PBE gives orthorhombic ordered AlAs$_{0.25}$P$_{0.5}$Sb$_{0.25}$ (space group Pmm2, No. 25) a hole eff. mass (directional harmonic avg.) of 0.374 m0, a VRH shear modulus G of 39.63 GPa, a Hill Young's modulus E$_H$ of 99.66 GPa, a highest Γ-point phonon frequency of the simulation cell of 387.9 cm^-1 and a ΔH$_{mix}$ relative to Al$_4$As$_3$Sb (Pmm2) and Al$_4$P$_3$Sb (Pmm2) of 8.444 meV per atom.
PBE predicts that a sheet of monoclinic ordered Hf$_{0.75}$Zr$_{0.25}$S$_{0.25}$Se$_{1.75}$ (space group Cm, No. 8) (2 layers) has a hole eff. mass (directional harmonic avg.) of 0.188 m0.
r2SCAN predicts that rhombohedral HfZr$_2$Se$_6$ (space group R$\bar{3}$, No. 148) has a hole eff. mass (directional harmonic avg.) of 0.548 m0.
SCAN gives monoclinic Lu$_2$GeSiO$_7$ (space group Cm, No. 8) (remark: doubtful) a hole eff. mass (directional harmonic avg.) of 3.247 m0.
WC gives Ta3NbO10 (space group P1) a hole eff. mass (directional harmonic avg.) of 3.759 m0.
PBE+D3(BJ) gives a sheet of orthorhombic ordered InSe$_{0.75}$S$_{0.25}$ (space group Pmn2$_1$, No. 31) (1 layer) (remark: doubtful) a hole eff. mass (directional harmonic avg.) of 3.532 m0.
PBEsol gives Al8P4SbAs3 (space group R3m) a hole eff. mass (directional harmonic avg.) of 0.258 m0 and a ΔH$_{mix}$ relative to Al$_2$PAs (R3m) and Al$_2$PSb (R3m) of 8.802 meV per atom.
PBE gives orthorhombic CdZnSiS$_4$ (space group Imma, No. 74) a hole eff. mass (directional harmonic avg.) of 1.173 m0, a VRH shear modulus G of 25.12 GPa, a Hill Young's modulus E$_H$ of 67.62 GPa, a highest Γ-point phonon frequency of the simulation cell of 413.5 cm^-1, a Poisson's ratio (Hill) of 0.346 and an isotropic aggregate V$_P$ of 5.172 km/s.
r2SCAN gives a sheet of SbPO$_4$ (antimony phosphate) a hole eff. mass (directional harmonic avg.) of 1.484 m0.
r2SCAN gives orthorhombic CsRbAl$_2$As$_2$O$_7$ (space group Imm2, No. 44) (remark: doubtful) a hole eff. mass (directional harmonic avg.) of 3.080 m0.
PBE gives tetragonal ordered NaTa$_{0.5}$Nb$_{0.5}$O$_3$ (space group P4/m, No. 83) (remark: doubtful) a hole eff. mass (directional harmonic avg.) of 1.651 m0.
r2SCAN+rVV10 predicts that Sb4SeS3I4 (space group Pm) (remark: doubtful) has a hole eff. mass (directional harmonic avg.) of 1.170 m0.
SCAN predicts that rhombohedral ZrSiC$_2$ (space group R3m, No. 160) has a hole eff. mass (directional harmonic avg.) of 0.774 m0.
PBE gives monoclinic Ca$_4$PAsI$_2$ (space group C2/m, No. 12) a hole eff. mass (directional harmonic avg.) of 0.657 m0, a VRH shear modulus G of 19.65 GPa and a Hill Young's modulus E$_H$ of 48.94 GPa.
LDA predicts that a sheet of MoSeTe (space group R3m) (2 layers) (remark: doubtful) has a hole eff. mass (directional harmonic avg.) of 1.302 m0.
PBE predicts that Cs2FI (space group P4/mbm) has a hole eff. mass (directional harmonic avg.) of 0.875 m0, a VRH shear modulus G of 4.86 GPa, a Hill Young's modulus E$_H$ of 12.55 GPa, an elastic stiffness constant C$_{11}$ of 16.72 GPa, an elastic stiffness constant C$_{12}$ of 5.69 GPa and an elastic stiffness constant C$_{13}$ of 4.18 GPa.
rev-vdW-DF2 predicts that a sheet of hexagonal WSeTe (space group P6$_3$mc, No. 186) (3 layers) (remark: doubtful: the gap is so narrow that the bands may be inverted) has a hole eff. mass (directional harmonic avg.) of 0.581 m0.
PBE predicts that monoclinic YScTaNbO$_8$ (space group P2, No. 3) has a hole eff. mass (directional harmonic avg.) of 2.312 m0.
PBE gives InGaS2 (space group Pmn21) a hole eff. mass (directional harmonic avg.) of 0.487 m0.
BLYP predicts that Ga3Al2P4As (space group R3m) has a hole eff. mass (directional harmonic avg.) of 0.226 m0.
PBEsol gives rhombohedral ordered Mg$_{0.5}$Zn$_{0.5}$SnO$_3$ (space group R3, No. 146) a hole eff. mass (directional harmonic avg.) of 1.996 m0, a VRH shear modulus G of 64.26 GPa, a Hill Young's modulus E$_H$ of 169.6 GPa, an elastic stiffness constant C$_{11}$ of 290.1 GPa, an elastic stiffness constant C$_{12}$ of 136.2 GPa and an elastic stiffness constant C$_{13}$ of 91.15 GPa.
GLLB-SC predicts that cubic HfGe$_2$N$_4$ (space group Fd$\bar{3}$m, No. 227) has a hole eff. mass (directional harmonic avg.) of 0.843 m0.
LDA predicts that monoclinic InGaS$_3$ (space group Cc, No. 9) (remark: doubtful) has a hole eff. mass (directional harmonic avg.) of 0.692 m0.
LDA (VWN) predicts that a sheet of β-GaSe (space group P63/mmc) (3 layers) has a hole eff. mass (directional harmonic avg.) of 1.740 m0.
PBEsol gives antiperovskite trisodium oxybromide a hole eff. mass (directional harmonic avg.) of 1.341 m0 and a highest Γ-point phonon frequency of the simulation cell of 372.7 cm^-1.
r2SCAN+rVV10 gives a sheet of orthorhombic InOBr (indium oxybromide) (space group Pmmn, No. 59) (1 layer) (remark: doubtful) a hole eff. mass (directional harmonic avg.) of 1.292 m0.
LDA predicts that monoclinic ordered Mg$_{0.375}$Zn$_{0.25}$Cd$_{0.375}$S (space group Pm, No. 6) has a hole eff. mass (directional harmonic avg.) of 0.478 m0 and a ΔH$_{mix}$ relative to Mg$_3$Zn$_5$S$_8$ (Pm) and Mg$_3$Cd$_5$S$_8$ (Pm) of 6.083 meV per atom.
PBE+D3 predicts that monoclinic Mg$_5$Zn$_2$O$_7$ (space group C2/m, No. 12) has a hole eff. mass (directional harmonic avg.) of 1.540 m0.
PBE gives In3AlB2N6 (space group P31m) a hole eff. mass (directional harmonic avg.) of 0.351 m0 and a highest Γ-point phonon frequency of the simulation cell of 1024 cm^-1.
revPBE gives trigonal MgCd$_2$PAs (space group P3m1, No. 156) (remark: doubtful: the gap is so narrow that the bands may be inverted) a hole eff. mass (directional harmonic avg.) of 0.450 m0.
PBE+D3(BJ) gives monoclinic ordered GaTe$_{0.125}$S$_{0.125}$Se$_{0.75}$ (space group Cm, No. 8) a hole eff. mass (directional harmonic avg.) of 0.211 m0 and a ΔH$_{mix}$ relative to Ga$_4$TeSe$_3$ (Cm) and Ga$_4$SSe$_3$ (Cm) of 3.532 meV per atom.
r2SCAN predicts that rhombohedral Ga$_4$Lu$_3$InO$_{12}$ (space group R3, No. 146) (remark: doubtful) has a hole eff. mass (directional harmonic avg.) of 3.107 m0.